## Hf3TiRh4As4 [#215]
DFT-r2SCAN results
energy of formation: -1.06 eV/atom

## Mo5As2P3 [#187], on the lattice of Ta5As2P3
DFT-r2SCAN results
theoretical band gap: 0.00 eV